Simulation summary

* amorphous oxide of Ga and Zn in the atomic ratio 1:2, Zn atom (neighbours O at 1.85, 1.86 and 2.00 Å; nearest metal Zn at 2.87 Å; 4.52 Å from the defect) at an O vacancy holding one H (charge 0; as H on metal; the missing O was bonded to 1 Ga and 2 Zn; nearest metals Zn at 1.7 Å, Ga at 1.9 Å, Zn at 2.3 Å, Zn at 3.2 Å and Zn at 3.4 Å): HSE06 on r2SCAN geometries (remark: a learned potential made the glass; it may ionize in a larger cell; this form is never the stable one in HSE06) net s spin on the atom (in its PAW sphere) 0.004 electrons, net p spin on the atom (in its PAW sphere) 0.002 electrons, net d spin on the atom (in its PAW sphere) 0.000 electrons
* α-cristobalite SiO₂(101) slab terminated by 2.4 Me3SiO and 2.4 OH groups per nm² of surface, surface C atom (bonded to 4 H; 0.7 Å above the adsorbate-free surface's top heavy atom) beside reacted atomic H (turned into CH4 (with CH3 from the slab, with no bond to the surface)), θ = 0.61 nm⁻²: PBEsol ΔSCF on r2SCAN+rVV10 geometries (remark: its lab check passed, but had no case like this; one of several forms of this termination; other products may be lower) core-level C 1s binding energy (from the vacuum level of the adsorbate-free surface, calibrated to one measured line) 289.68 eV
* amorphous oxide with a metal composition of In:Ga:Zn = 2:3:1, O atom (bonded to 1 In and 2 Ga at 1.86 to 2.17 Å), quenched, defect-free, sample ID 6: r2SCAN with semicore states (remark: such values missed their lab check; a learned potential made the glass; the sign means little, as η is near 1) quadrupole coupling C_Q of ¹⁷O 5.72 MHz
* gas-phase addition of BCl₃ to Ta((CH₃)₃CN)(N(CH₃)₂)3 giving Ta(BCl₂NC(CH₃)₃)(N(CH₃)₂)3Cl: transition-state theory with Eckart tunneling on ωB97M-V//ωB97X-D3(BJ) (remark: not checked against measurements; a lower saddle may exist; overstated, as the saddle lies below the reactants; may be far slower at low pressure) log10 of the rate constant in cm³ molecule⁻¹ s⁻¹ (100 °C, high-pressure limit) -14.5, log10 of the rate constant in cm³ molecule⁻¹ s⁻¹ (200 °C, high-pressure limit) -14.7, log10 of the rate constant in cm³ molecule⁻¹ s⁻¹ (300 °C, high-pressure limit) -14.9, log10 of the rate constant in cm³ molecule⁻¹ s⁻¹ (400 °C, high-pressure limit) -14.9
* Ruddlesden-Popper phase Ba₃Hf₂O₇, (001) film, ε∥ = -2% (biaxial), Ccce: r2SCAN+rVV10 (remark: not checked against measurements; its symmetry isn't settled) share of O in the valence band edge 0.98, share of Ba in the conduction band edge 0.87, share of O in the conduction band edge 0.13
* reaction AlH(Cp)* → Al(Cp)* + H* on Al-terminated NiAl(100): optB88-vdW//rev-vdW-DF2 (remark: the same calculation in rev-vdW-DF2 missed its lab check; an adsorbate's ring lies on the surface, and has nearly left its metal) activation barrier from the adsorbed reactant 0.67 eV
* bixbyite O₃Y₂, substitutional Sn on the Y site (Sn_Y), charge -2, spin 1/2, on the Y site with 6 O at a mean 2.28 Å, about C3 symmetry, nucleus: Y with 6 O at 2.21 to 2.36 Å, 3.56 Å from the atom with the most spin, mean of 3 alike: PBEsol on HSE06 geometries (remark: this charge is never the stable one) net spin on the atom (in its Voronoi cell) 0.066 electrons
* N₃Nb₄ (I4/mmm), substitutional Ge on the N site (Ge_N), most favorable crystallographically distinct site, rich conditions limited only by the pure elements or spontaneous vacancies, no other intermetallics or compounds included: RPBE on r2SCAN geometries (remark: not checked against measurements) solution energy (Nb-rich, Ge from bulk Ge) 3.42 eV, solution energy (N-rich, Ge from bulk Ge) 5.25 eV
* GaN (wurtzite), Be content 4.17% and Zr content 4.17% of cation sites, stress-free, Ga₄₄Be₂Zr₂N₄₈ SQS supercell, one configuration: LDA (remark: not checked against measurements) lattice constant a 3.156 Å, lattice constant c 5.129 Å
* (1̄11)-oriented monoclinic ZrO₂ after surface hydroxylation (4.5 × 10¹⁴ OH/cm² in bridging sites), surface Zr atom (bonded to 6 O, and to F of the adsorbate; 1.5 Å below the adsorbate-free surface's top heavy atom; one of 2 alike) beside intact adsorbed SiF4, θ = 0.75 nm⁻²: PBEsol ΔSCF on r2SCAN+rVV10 geometries (remark: its lab check passed, but had no case like this; a bond of the surface opens; less sure for a transition metal in a compound) core-level Zr 3d5/2 binding-energy shift (relative to the substrate's own line) 0.20 eV
* zinc blende GaP (F4̄3m), defect pair of substitutional Te on the P site and a vacant Ga site (Te_P–Va_Ga), charge -1, spin 1/2, about Cs symmetry, nucleus: P with 3 Ga at 2.35 Å, with the most spin: DD-PBE0 on HSE06 geometries (remark: the isotropic part lacks core polarization) isotropic ³¹P hyperfine coupling a 324 MHz, axial ³¹P hyperfine coupling b (A∥ = a + 2b) 193 MHz
* tetragonal GeO₂, substitutional Rh on the Ge site (Rh_Ge), charge +1, spin 1, about D2h symmetry, nucleus: Ge with 6 O at 1.85 to 1.91 Å, 2.93 Å from the atom with the most spin, mean of 2 alike: DD-PBE0 on HSE06 geometries (remark: the isotropic part lacks core polarization) isotropic ⁷³Ge hyperfine coupling a 3.21 MHz, axial ⁷³Ge hyperfine coupling b (A∥ = a + 2b) -0.05 MHz
* titanium substituting for silicon with added hydrogen close to the interface between Si₄O₅N₂ and Si(001), z = 3.1 Å into Si, with z = 0 at interface 1: HSE06 (remark: one site in one model; the passivant doesn't stay bonded at the defect; includes a wider rearrangement of the stack; not checked against measurements) binding energy (positive if bound) relative to a free H atom (Fermi level at the VBM of Si) 2.27 eV
* amorphous oxide of Ga and Zn in the atomic ratio 1:5, Ga atom (bonded to 4 O; 2.02 Å from the defect) at an O vacancy (charge +2; the missing O was bonded to 1 Ga and 3 Zn; nearest metals Ga at 2.0 Å, Zn at 2.1 Å, Zn at 2.6 Å, Zn at 2.7 Å and Ga at 3.2 Å): LAK on r2SCAN geometries (remark: such values missed their lab check; a learned potential made the glass) quadrupole coupling C_Q of ⁷¹Ga 28.2 MHz
* Ta(NMe2)5 adsorbed on bare β-Si3N4(0001), coverage 0.67 per nm², reacted: split into TaC8H23N4 (on N and Si), H (on N) and C2H6N (on Si), 1 Ta-N and 1 C-H bonds opened: rev-vdW-DF2//r2SCAN+rVV10 (remark: not checked against measurements; the surface is metastable, as it has a lower form; other products may be lower) reactive adsorption energy from the gas (negative if exothermic) -5.10 eV
* Ru(0001) (clean), band of the rock of CH3 bonded to N (mixed with the antisymmetric N-C stretch of CH3 bonded to N; the 3rd highest in wavenumber of 3 such; 2 modes per cell) at the reacting site before the step NMe2* + H* → HNMe2 (earlier: HNMe2 dissociates at a bond to H), cell covering 1.0 square nanometres: r2SCAN+rVV10 (remark: not checked against measurements) infrared intensity (per cell, field normal to the surface) 0.0 km/mol